Calculated properties

chalcopyrite CuGaSe2 (space group I-42d), (110) surface, 4.0 Å film by PBE+D3(BJ) => E_vac − E_CBM 3.61 eV [measured: CuGaSe2 (I-42d): electron affinity = 4 eV]
(100) anti-K2NiF4-type Bi2Ca4O surface, 9.4 Å thick by GGA-PBEsol => ionization potential (IP) 3.06 eV
rhombohedral Be3S2Te2Zn (space group R3m) by GGA-PBE => Debye temperature from elastic constants 376.8 K
monoclinic ordered InSe0.75S0.25 (space group C2/m), sheet, thickness 1 layer by HSE06@PBE => theoretical direct gap Eg,dir 2.447 eV